{"formula": "reaction AlH(acac)* → Al(acac)* + H* on Al/Ru-terminated RuAl(110)", "case": "acac: acetylacetonate", "xc": "r2SCAN+rVV10//rev-vdW-DF2", "remark": "this method puts whole depositions too far uphill; the slab's lower magnetic state isn't used", "reaction energy with each species adsorbed separately [eV]": 0.20}
{"formula": "the reaction Si3H8* → SiH3SiH2SiH2* + H* on Si-terminated NbSi2(10-12) precovered with 6.5 Br per nm²", "case": "1.53 nm² cell", "xc": "r2SCAN+rVV10//rev-vdW-DF2", "remark": "not checked against measurements; the surface itself rearranges; an adsorbed state may be short-lived", "reaction energy with each species adsorbed separately [eV]": -0.31}
{"formula": "clean monoclinic WO₃(001)", "case": "reaction InMe3 → InMe2* + Me* (dissociative adsorption), 1.08 nm² surface cell", "xc": "HSE06-D3(BJ)//r2SCAN+rVV10", "remark": "not checked against measurements; charge probably enters the slab's conduction band, so it's sensitive to the k-mesh and method; its electronic state is in doubt", "reaction energy at the most stable site found, from separated reactants to product [eV]": -1.73}
{"formula": "(110) CuCl", "case": "ligand transfer Cl* + Hacnac → acnac* + HCl (acnac = 4-iminopent-2-en-2-olate), which hands acnac to a top Cu atom (originally bonded to 3 Cl), 1.60 nm² surface cell", "xc": "HSE06-D3(BJ)//r2SCAN+rVV10", "remark": "not checked against measurements; the whole slab distorted, so it may not be the real surface", "overall reaction energy for the lowest-energy surface structure found, separated reactants to separated products [eV]": 0.64}
{"formula": "elementary step cyclo[CCCH₂CHCHCHCHCH]* + O* -> cyclo[CCCH₂CHCCHCHCH]* + OH* on the Rh(100) surface", "xc": "optB88-vdW//rev-vdW-DF2", "remark": "not checked against measurements", "reaction energy with each species adsorbed separately [eV]": 0.04}
{"formula": "dissociation of adsorbed Zr(CH₃C(CH₂)CH₃)F₃ into adsorbed ZrF₃ and adsorbed CH₃C(CH₂)CH₃ on Al-terminated D023-ZrAl₃(110)", "xc": "RPBE//rev-vdW-DF2", "remark": "this method puts whole depositions too far uphill", "reaction energy with each species adsorbed separately [eV]": 0.42}
{"formula": "dissociation of adsorbed CHCHCHCHCHCH into adsorbed CHCHCHCHCCH and H on W(110)", "xc": "optB88-vdW//rev-vdW-DF2", "remark": "not checked against measurements", "reaction energy with each species adsorbed separately [eV]": -0.90}
{"formula": "Mo(PF₃)₂* → Mo(PF₃)* + PF₃* on the Mo/N-terminated β-Mo₂N(001) surface", "xc": "rev-vdW-DF2", "remark": "this method puts whole depositions too far uphill", "reaction energy with each species adsorbed separately [eV]": 0.40}